Sr2AlGeAs (P-1), neutral Sr vacancy (8-fold site), 30-atom cell, from the pure elements
functional: r2SCAN+D3(BJ)-ATM
remark: doubtful: it includes the strain energy of another functional's geometry
energy of formation: 3.90 eV

monoclinic O2 Zn1 Zr4 (P2₁/m, No. 11), neutral Zn-site vacancy, supercell size: 28 atoms, reference: pure elements
functional: DFT (r2SCAN)
energy of formation: 1.46 eV

ZrNbGa (P4/nmm), neutral Ga-on-Zr antisite, 24-atom cell, from the pure elements
functional: DFT (PBEsol)
energy of formation: 1.89 eV

tetragonal Cr1 Ga1 Pd14 (P4/mmm, No. 123), neutral Pd-site vacancy (site 3 of 5), supercell size: 32 atoms, reference: pure elements
functional: DFT (PBEsol)
energy of formation: 1.68 eV

orthorhombic Ge1 Si7 Sn6 (Imm2, No. 44), neutral Sn-site vacancy (site 2 of 6), supercell size: 28 atoms, reference: pure elements
functional: hybrid DFT (HSE06)
remark: doubtful: it includes the strain energy of another functional's geometry
energy of formation: 2.38 eV

Ni5Cu4 (I4/mmm), neutral Cu-on-Ni antisite (next to 6 Cu and 6 Ni), 27-atom cell, Ni-rich
functional: DFT (r2SCAN)
energy of formation: -0.19 eV

tetragonal F2 O1 Sb2 Sr2 Zr2 (I4/mmm, No. 139), neutral Sr-site vacancy, supercell size: 36 atoms, reference: pure elements
functional: hybrid DFT (HSE06)
remark: doubtful: it includes the strain energy of another functional's geometry
energy of formation: 3.62 eV

orthorhombic Al5 As8 B1 Ga2 (Fmm2, No. 42), neutral Al on the As site (site 1 of 4), supercell size: 32 atoms, reference: pure elements
functional: hybrid DFT (HSE06)
remark: doubtful: it includes the strain energy of another functional's geometry
energy of formation: 3.79 eV

cubic Rh3 Ti5 (Im-3m, No. 229), neutral Rh-site vacancy, Rh-rich limit, 32-atom supercell
functional: MACE-MPA-0 (machine-learned potential)
energy of formation: 3.00 eV

trigonal Al3 Hf3 Pd1 Rh2 (P31m, No. 157), neutral Rh on the Al site, supercell size: 27 atoms, reference: pure elements
functional: DFT (r2SCAN)
energy of formation: 0.54 eV

tetragonal Cu2 O8 Sr5 (I4/mmm, No. 139), neutral N in an interstitial position, supercell size: 45 atoms, reference: pure elements
functional: OFR2
remark: doubtful: it includes the strain energy of another functional's geometry
energy of formation: 2.83 eV

monoclinic In2 N1 P1 (Cm, No. 8), neutral In-site vacancy (site 3 of 6), supercell size: 36 atoms, reference: pure elements
functional: DFT (r2SCAN)
energy of formation: 4.81 eV